DFT results

Calculations on AlMo3 (Pm-3n) (Cr3Si-type, (011)[100] shear, other stress components relaxed) with DFT-r2SCAN yield a bond distance r_Mo–Al (bond with the largest elongation, shear strain 17.5%) of 2.907 Å, a bond distance r_Mo–Al (bond with the largest elongation, shear strain 21%) of 2.941 Å, a bond distance r_Mo–Al (bond with the largest elongation, shear strain 24.5%) of 2.975 Å, a bond distance r_Mo–Al (bond with the largest elongation, shear strain 28%) of 3.012 Å, a bond distance r_Mo–Al (bond with the largest elongation, shear strain 31.5%) of 3.047 Å and a bond distance r_Mo–Al (bond with the largest elongation, shear strain 35%) of 3.079 Å.